[HSE06] Hf2NiSn3 [R-3m]: C44 = 39.62 GPa, Hill-averaged Poisson ratio = 0.326, longitudinal sound velocity v_l (polycrystalline) = 3.999 km/s, v_t (polycrystal) = 2.034 km/s, Debye temperature (elastic) = 250.8 K
[MACE-MPA-0 (machine-learned potential)] LiBaScSb2 [I-4m2]: C44 = 11.54 GPa, Hill-averaged Poisson ratio = 0.287, longitudinal sound velocity v_l (polycrystalline) = 3.105 km/s, v_t (polycrystal) = 1.698 km/s, Debye temperature (elastic) = 180.7 K